FrMoCl6 in C2/c | r2SCAN+U+rVV10 | average net Bader charge per Fr atom 0.90 e | average net Bader charge per Mo atom 2.18 e | average net Bader charge per Cl atom -0.51 e
orthorhombic SrNp₂F₁₁ in Ibam | r2SCAN+U | average net Bader charge per Sr atom 1.77 e | average net Bader charge per Np atom 2.99 e | average net Bader charge per F atom -0.71 e